Calculated properties

## TiN(111) with 1 ML NH on the next N sites and adsorbed N2O, molecular adsorbate, areal density 1.08 nm⁻²
r²SCAN+rVV10 results
remark: not checked against measurements; an idealized termination
energy of adsorption, negative when adsorption is favorable: -0.19 eV

## N_O defect in a-In-Ga-Zn-O with a cation ratio of In:Ga:Zn = 5:1:6, on a fourfold-coordinated O site with Zn neighbors at 1.91, 1.93, 1.94 and 1.98 Å in the defect-free host
r²SCAN results
remark: a learned potential made the glass; not checked against measurements, and a related check on crystals missed; a single hole may be bound too weakly; one site in one model; the holes would rather be in the valence band
donor level (1+/0) below E_c: 1.19 eV
donor level (1+/0) above E_v: -0.08 eV

## Al + Si system (two neutral atoms in free space), lowest state found, impact parameter b = 0, vs. E_cm
scalar-relativistic r²SCAN results
remark: not checked against measurements
r_min(E = 1000 eV): 0.3786 Å
r_min(E = 3000 eV): 0.2321 Å

## amorphous multicomponent oxide with In, Ga and Zn cations in a mole ratio of 1:2:1, O atom (neighbours Ga at 1.91 Å (which has 4 O), Zn at 1.97 Å (5 O), Zn at 2.05 Å (4 O), Zn at 2.10 Å (4 O)), pristine, quenched model 2, 1 eV broadening, energies calibrated against the measured ZnO peak
r²SCAN with a full core hole results
remark: not checked against measurements; a learned potential made the glass
O K-edge XAS peak cross-section (1st of 3 peaks): 1.17 Mb
O K-edge absorption cross section at the 2nd of 3 peaks: 1.01 Mb
σ_peak (O K-edge XAS, peak 3 of 3): 0.44 Mb

## clean (100) surface of silicon with buckled dimers in a p(2×2) arrangement, one impact of a neutral 5 eV F atom, incident along the normal, on a line that passes 1.79 Å from Si at the top and 0.84 Å from Si 1.4 Å below the top, slab at 0 K
r²SCAN molecular dynamics results
remark: not checked against measurements; one trajectory, not a mean
relaxed depth of the F that stays (below the host's highest atom, negative above it): 2.5 Å
number of the slab's bonds left broken (between the atoms that remain, after relaxing): 1
number of new bonds in the slab (between the atoms that remain, after relaxing): 2

## divanadium nitride (space group P-31m), point defect Cu_V
r²SCAN results
net Bader charge of copper: 0.09 e
μ(Cu): 0.0 Bohr magnetons
Ω_rel: 0.6 Å3
nearest Cu–N separation: 2.04 Å
nearest Cu–V separation: 2.65 Å

## a-InGaZnO4 (low density, 5.53 g/cc), In atom (bonded to 5 O; 3.96 Å from the defect) at an O vacancy holding two H (charge +2; as one H on metal and a hydroxyl; the missing O was bonded to 2 In and 2 Zn; nearest metals In at 1.9 Å, In at 2.1 Å, Zn at 2.4 Å, Zn at 3.1 Å and Ga at 3.6 Å)
HSE06 on r²SCAN geometries results
remark: such values missed their lab check, which had only other elements; a learned potential made the glass
¹¹⁵In quadrupole coupling C_Q (eQV_zz/h): 317 MHz

## cyclopentadiene molecule adsorbed on the (111) face of molybdenum
detailed balance with unit sticking on optB88-vdW//rev-vdW-DF2 results
remark: the same calculation in rev-vdW-DF2 missed its lab check on binding energies
log10 k_des (s⁻¹) at 200 °C: -5.7
log10 k_des (s⁻¹) at 300 °C: -1.6
log10 k_des (s⁻¹) at 400 °C: 1.2

## gaseous MgCl(OH)⁻, doublet, anion of: chloro(hydroxo)magnesium
ωB97X-D3(BJ) results
harmonic frequency ω_1 (of 6 modes, lowest first): 137 cm-1
harmonic frequency ω_2 (of 6 modes, lowest first): 263 cm-1
harmonic frequency ω_3 (of 6 modes, lowest first): 347 cm-1
harmonic frequency ω_4 (of 6 modes, lowest first): 472 cm-1
harmonic frequency ω_5 (of 6 modes, lowest first): 627 cm-1
harmonic frequency ω_6 (of 6 modes, lowest first): 3934 cm-1

## a free-standing (-111) film of 6 cation layers cut from monoclinic (P21/c) HfO2, bare, doped with 1 Al for Hf and 1 F for O per 44 Å² cell, dopants in the second cation layer
r²SCAN+rVV10 results
remark: this method missed its lab check
dopant segregation energy referenced to the central layers of the film (negative values favour segregation): -0.272 eV per Al

## Sc/F co-substituted polar orthorhombic ZrO2, Sc at 12.5% of the cation sublattice and F at 6.25% of the anion sublattice, 0 GPa, Zr28Sc4O60F4 quasirandom supercell, single configuration
GGA-PBEsol results
remark: not checked against measurements
arithmetic mean of the Voigt and Reuss bulk moduli: 199 GPa
shear modulus G (VRH): 98 GPa

## additional N atom in a-WN, one simulation box, in the deepest energy well, surrounded by W at 2.00, 2.05, 2.06 and 2.15 Å
r²SCAN results
remark: a learned potential made the glass
Bader effective charge of N: -1.36 e
approximate partial molar volume of nitrogen (per atom): 4.6 Å3
largest single-atom displacement in the host matrix (species: W): 0.16 Å

## ZnTe (space group F-43m), Ta on Zn's site, in the growth that favours it most, with chemical potentials relative to the elements of -0.09 eV for Ta and -0.43 eV for Zn
r²SCAN+rVV10 with HSE06 band edges results
remark: not checked against measurements
defect formation energy ΔH_D,q (q = +2, E_F = E_V): 1.23 eV
defect formation energy ΔH_D,q (q = +1, E_F = E_V): 1.47 eV
defect formation energy ΔH_D,q (q = 0, E_F = E_V): 3.13 eV
defect formation energy ΔH_D,q (q = -1, E_F = E_V): 5.04 eV
defect formation energy ΔH_D,q (q = -2, E_F = E_V): 7.48 eV
defect formation energy ΔH_D,q (q = -3, E_F = E_V): 10.64 eV

## wurtzite Al0.75Sc0.25N with 6.25% Be on the cation sublattice compensated by V_N on 2.08% of N sites, stress-free, Al33Sc12Be3N47 SQS supercell, one configuration, monodomain
r²SCAN results
remark: not checked against measurements
elastic constant C11: 295 GPa
elastic constant C12: 127 GPa
elastic constant C13: 117 GPa
elastic constant C33: 244 GPa
elastic constant C44: 94 GPa

## a-Ga-Zn-O (cation ratio Ga:Zn = 1:1), H atom (neighbours Zn at 1.66 Å (which has 3 O), Zn at 1.68 Å (3 O); nearest O at 2.45 and 2.49 Å) at an O vacancy holding one H (charge 0; as H on metal; the missing O was bonded to 1 Ga and 3 Zn; nearest metals Zn at 2.0 Å, Zn at 2.0 Å, Ga at 2.0 Å, Zn at 2.1 Å and Zn at 3.6 Å)
HSE06 on r²SCAN geometries results
remark: a learned potential made the glass; this form is never the stable one in HSE06
l = 0 component of the spin population in the atom's PAW augmentation sphere: 0.001 electrons

## zinc-blende carborundum, point defect Bi_Si, q = +1, defect density 1×10²⁰ cm⁻³, without phonon-carrier scattering
PBEsol (partly with r²SCAN force constants) + T-matrix and Boltzmann transport results
remark: the same calculation in r2SCAN missed its lab check on dopants that give free carriers; the defect's scattering is probably a little low; from a small supercell, whose images affect the defect strongly
thermal conductivity (lattice part, 200 K): 190 W/m-K
thermal conductivity (lattice part, 400 K): 135 W/m-K
thermal conductivity (lattice part, 600 K): 102 W/m-K

## one added water molecule (whole or as two hydroxyls) in amorphous Ga-Zn oxide (Ga:Zn = 5:1), charge 0, as two hydroxyls, with O bonded to Ga at 1.93 Å, Ga at 2.11 Å, Ga at 2.11 Å, and O bonded to Ga at 1.93 Å, Ga at 1.97 Å
r²SCAN results
remark: a learned potential made the glass
harmonic wavenumber of the highest localised defect vibration (host immobilised): 3557 cm-1
mean QTAIM charge of those O atoms: -1.31 e

## OH-terminated amorphous SiO2 (4.1 OH nm⁻²), reaction O-H* + Ru(dmbd)(CO)3 → O-Ru(CO)3(dmbd·H)* (Ru(dmbd)(CO)3 = tricarbonyl(2,3-dimethylbutadiene)ruthenium) at a full inhibitor layer of (dimethylamino)trimethylsilane (bound by SiMe3(NMe2) + H* → SiC3H9* + C2H7N; 2.8 per nm²), less one molecule per cell,, in-plane cell area 1.45 nm², pressure of the gas 10 Pa
transition-state theory on HSE06-D3(BJ)//r²SCAN+rVV10 results
remark: not checked against measurements; one patch of a glass that a learned potential made; the slab has a lower form; with estimated vibrations
k_B T² d ln k/dT for the reaction from the adsorbed state at 250 °C: 2.21 eV
decadic logarithm of the rate coefficient in s⁻¹ for reaction out of the adsorbed state at 250 °C: -10.2
log10 of the reverse rate constant in s⁻¹ at 250 °C: 2.5
lg(r_f / s⁻¹) per site, reverse reaction excluded, T = 250 °C: -18.9

## the aqueous cleavage of the Ge-Si bond of GeH2(OH)-SiH3 (a cluster model of SiGe) by OH⁻, 3 further explicit waters, etchant at 1 mol/L, associative path
ωB97M-V/SMD//B3LYP-D4 results
remark: this method missed its lab check
electronic energy ΔE of the prereaction complex referenced to the free reactants: -43.8 kJ/mol
electronic energy of the first transition state (Ge–O bond formation with hydrogen transfer) with respect to the isolated reactants: -19.5 kJ/mol
ΔE_elec of the first intermediate (adduct) vs. separated reactants: -38.8 kJ/mol
electronic energy of TS2 (Ge-Si bond cleavage) relative to the separated reactants: 30.5 kJ/mol
relative electronic energy of the second intermediate (bond cleaved, new group at the center, separated reactants set to zero): 9.2 kJ/mol
ΔE_el of the H-transfer transition state TS3 vs. separated reactants: 37.5 kJ/mol

## W(110) with 3.5×10¹⁴ Br/cm² on its terrace, etch step *WBr + *Br → WBr2(g) (the W is an adatom, and takes Br from the terrace), surface unit cell of 1.13 nm²
RPBE//r²SCAN+rVV10 results
remark: not checked against measurements; the open-shell product is less sure
desorption energy (E_des) of the gas-phase product: 5.50 eV

## OH-terminated amorphous Al2O3 (7.2 OH nm⁻²), reaction O-H* + Mo(PhEt)2 → O-Mo(PhEt)(PhEt·H)* (Mo(PhEt)2 = bis(ethylbenzene)molybdenum) at a full inhibitor layer of aniline (bound by aniline + OH* → C6H6N* + H2O; 4.5 per nm²), in-plane cell area 1.11 nm², pressure of the gas 10 Pa
transition-state theory on r²SCAN+rVV10 results
remark: not checked against measurements; a structure isn't fully relaxed; a surface atom is drawn up, over an unknown barrier; crowded by its periodic images; from a constrained structure, not a true saddle; one patch of a glass that a learned potential made; the final products' energy is unknown; the slab has a lower form; with estimated vibrations
log₁₀ of the net reaction rate per surface site (s⁻¹) at 150 °C, side reactions ignored: -107.1
log₁₀ of the net reaction rate per surface site (s⁻¹) at 250 °C, side reactions ignored: -87.1
log₁₀ of the net reaction rate per surface site (s⁻¹) at 350 °C, side reactions ignored: -73.5

## reaction AlH3(N(CH3)3)* → AlH2(N(CH3)3)* + H* on Al-terminated RuAl(100) precovered with 2.5 acac per nm², 1.61 nm² cell, acac: acetylacetonate
rev-vdW-DF2 results
remark: this method missed its lab check on clean surfaces' barriers
activation barrier relative to the adsorbed reactant: 1.03 eV
transition-state energy relative to the gas-phase reactant: -0.72 eV

## monoclinic HfO2 (space group P21/c), Mg on Hf's site next to interstitial H, charge -1, C1 symmetry
r²SCAN results
H–O bond length at the defect: 0.993 Å
H...O separation between the hydrogen of the defect and the closest acceptor it points towards: 1.72 Å
total magnetic moment (spin contribution): 0 Bohr magnetons

## polar o-ZrO2 co-doped on the cation sublattice with La (6.25%) and Nb (6.25%), (001) film, -2% epitaxial strain, one Zr28La2Nb2O64 SQS supercell
GGA-PBEsol results
remark: not checked against measurements
mean static dielectric constant at fixed strain: 27.7
through-thickness static dielectric constant at fixed strain: 31.0
average ion-clamped dielectric constant ε_∞: 5.61
static dielectric tensor component ε_11 at fixed strain, with 1 along the long axis a: 23.0
ε_b at fixed strain (static): 29.1
static relative permittivity ε_r along the polar c-axis at constant strain: 31.0

## a 3-layer stack of MoSe2 in AbA BcB AbA stacking, sites lettered from the bottom, anions in capitals
r²SCAN+rVV10 results
remark: not checked against measurements
layer-layer binding energy per vdW interface: 21.55 meV Å⁻²

## bond scission of adsorbed SiBr3N(CH3)2 that gives N(CH3)2* and SiBr3* on Si-terminated WSi2(112) with the tetragonal crystal structure
harmonic transition-state theory on optB88-vdW//rev-vdW-DF2 results
remark: the same calculation in rev-vdW-DF2 missed its lab check on barriers; the saddle is mainly another motion than the bond's breaking; further bonds break past the saddle
log10(k_1/s⁻¹), forward step, T = 200 °C: 5.5
log10(k_1/s⁻¹), forward step, T = 300 °C: 6.8
log10(k_1/s⁻¹), forward step, T = 400 °C: 7.8
log10(k_rev/s⁻¹) at 300 °C, per site at unit coverages: -4.6
log10 of the reactive sticking coefficient at 300 °C: -2.8

## clean Cu(111), H2 adsorbed on a full inhibitor layer of pivalic acid (bound by tBuCOOH → C5H9O2* + ½ H2; 3.4 per nm²), 1.48 nm² surface unit cell
r²SCAN+rVV10 results
minimum interatomic distance between H of the adsorbed molecule and Cu of the substrate surface: 1.90 Å
largest adsorption-induced H–H bond stretch in the molecule: 4 %
net Bader charge of the adsorbed molecule: 0.05 e

## bilayer α-In2Se3 with AcBbA BcCaB stacking (tetrahedral sides facing each other), in-plane lattice strained -1% along both axes, site letters run upward, cations lowercase and anions uppercase
optB86b-vdW results
remark: not checked against measurements; a layer's own planes slip at some shifts, so it may keep its form only by symmetry; sensitive to the choice of valence shells
perpendicular distance between facing atomic planes of neighbouring layers: 3.047 Å

## the second transition state in the aqueous cleavage of the Si-O bond of Si(OH)-O at a corner of the cage Si4O6, whose other corners bear H (a cluster model of SiO2) by F⁻, 3 further explicit waters, etchant at 1 mol/L, associative path; at this point: Si-O breaks
B3LYP-D4/C-PCM results
Si–O_LG distance (LG: leaving group): 2.206 Å
magnitude of the imaginary frequency ν‡: 168 cm-1

## Mn(CO) + Cl⁻ channel of DEA to gaseous MnCl(CO)
B2GP-PLYP-D3(BJ)//ωB97X-D3(BJ) results
remark: not checked against measurements; spin-contaminated; a ligand is only loosely held, with no true bond
thermodynamic threshold energy at 0 K: 0.19 eV

## amorphous multicomponent oxide with In, Ga and Zn cations in a mole ratio of 1:1:4, O atom (of a hydroxyl; neighbours Zn at 1.99 Å (which has 4 O), Zn at 2.03 Å (5 O); H at 0.969 Å; 0.97 Å from the defect) at interstitial H (charge -1; as a hydroxyl; nearest metals Zn at 2.4 Å, Zn at 2.4 Å, Ga at 3.1 Å, In at 3.4 Å and Ga at 3.4 Å)
r²SCAN results
remark: such values missed their lab check; a learned potential made the glass; metals trap two of the electrons, and in HSE06 such forms are almost never as stable as charge +1; the sign means little, as η is near 1
¹⁷O quadrupolar coupling constant C_Q: 6.74 MHz
asymmetry parameter η of the electric field gradient tensor: 0.91

## wurtzite AlN with 16.7% Zn and 16.7% Si on the cation sublattice, stress-free, Al32Zn8Si8N48 SQS supercell, one configuration, monodomain
HSE results
remark: not checked against measurements
elastic constant C11: 385 GPa
elastic constant C12: 136 GPa
elastic constant C13: 107 GPa
elastic constant C33: 383 GPa
elastic constant C44: 111 GPa